Zr2SeS (#39) by PBEsol => theoretical bandgap energy 0.00 eV
Mn2NiMoO6 (R3), at 6 GPa by PBEsol (remark: doubtful) => theoretical bandgap energy 0.00 eV
hafnium zirconium sulfide Hf3ZrS8 (#166), +3.6% uniaxial strain along [1-100] by HSE06+D3 => theoretical bandgap energy 1.84 eV
Y2OsPt3Si4 (P-4m2), +2.4% biaxial strain in the (001) plane, other dimensions held by PBEsol => theoretical bandgap energy 0.00 eV
C7H5NO5 (#2), +0.75% biaxial strain in the (001) plane by r2SCANh => theoretical bandgap energy 3.49 eV
AcMnTeO6 (P312) by HSE03 (remark: doubtful: the run may have ended in a false, metastable or unconverged electronic or spin state) => theoretical bandgap energy 0.00 eV
GaPbIO6 (P312) by HSE06 => theoretical bandgap energy 3.36 eV
Ca7Bi3O2 (I4/mmm), +0.8% biaxial strain in the (001) plane by HSEsol => theoretical bandgap energy 0.00 eV
Ce-Zn-In compound CeZnIn (#194) by r2SCAN (remark: doubtful: it relaxed to a cell whose proportions differ from the given one's by over 8%) => theoretical bandgap energy 0.00 eV
titanium dioxide (#180) by HSE06 => theoretical bandgap energy 5.12 eV [lab value: TiO2 (phase not stated): band gap 3.0 eV (bulk)]
SnW3S7Te (#156) by LDA (remark: doubtful: the gap is so narrow that the bands may be crossed or inverted) => theoretical bandgap energy 0.07 eV
Hf5Co4Ge (P4/mmm) by HISS => theoretical bandgap energy 0.00 eV
neptunium disilicide (#15) by rMS-RPBEl => theoretical bandgap energy 0.00 eV
selenium trioxide (#114), at 6 GPa by GW (G0W0 from r2SCAN) => theoretical bandgap energy 5.05 eV
W-Ru-Ni-Al compound WRu2Ni3Al4 (#99) by HSE06 => theoretical bandgap energy 0.00 eV
cesium indium bismuth iodide Cs2InBiI6 (#225), +3% biaxial strain in the (111) plane, other dimensions held by HLE16 => theoretical bandgap energy 1.59 eV
RbBrCl2 (R-3m), -1% biaxial strain in the (0001) plane by GW (G0W0 from PBE) => theoretical bandgap energy 5.00 eV
BaSiH6 (#225) by HSE06 => theoretical bandgap energy 3.18 eV
Ba3NiO4 (R-3c) by HSE06 => theoretical bandgap energy 3.48 eV
Ta-W-Mo compound Ta2W3Mo2 (#166), +1% biaxial strain in the (0001) plane by r2SCAN+SOC => theoretical bandgap energy 0.00 eV
niobium lead bismuth antimonide Nb4Pb4BiSb3 (#107) by r2SCAN => theoretical bandgap energy 0.00 eV
zinc-blende NbN (F-43m), at 1.5 GPa by HSE06 => theoretical bandgap energy 0.00 eV [lab value: NbN (phase not stated) at ambient pressure: band gap 0 eV (a metal, no gap)]
Zr2SiGeO8 (#51) by DD-r2SCANH => theoretical bandgap energy 3.93 eV
tungsten vanadium tin sulfide W2VSnS8 (#44), -2.25% biaxial strain in the (010) plane by r2SCAN+rVV10 => theoretical bandgap energy 0.00 eV